compound, symmetry, system, functional, harmonic mean of the directional hole effective masses [mₑ], strain energy [meV/atom], uniaxial stress σ (positive in tension) [GPa]
SnGeSi₄N₈, Pm, under uniaxial strain of -2.4% in the [100] direction, PBE, 1.557, 4.161, -4.480